Calculated properties

compound & space group & functional & shear modulus [GPa] & Young's modulus [GPa] \\
\hline
Ti2Cd3C & P63/mmc & r2SCAN & 52 & 132 \\
FeNiZr$_{4}$ & #97 & r2SCAN & 21 & 59 \\